Within r²SCAN, Mg<sub>2</sub>Zn<sub>7</sub>InSbTeO<sub>16</sub> (C222<sub>1</sub>) is found to have a magnetic moment of 0.0 μ_B/atom.